r²SCAN gives a Ga atom (bonded to 4 O; 2.81 Å from the defect) at an O vacancy holding two H (charge 0; as two H on metals; the missing O was bonded to 2 In and 1 Ga; nearest metals In at 2.0 Å, Ga at 2.0 Å, In at 2.9 Å, Ga at 3.6 Å and Ga at 3.9 Å) in a-InGaZnO₄ (remark: such values missed their lab check; a learned potential made the glass; includes a lasting rearrangement of the glass) a quadrupole coupling C_Q of ⁷¹Ga of -8.4 MHz and a field-gradient asymmetry η of 0.16.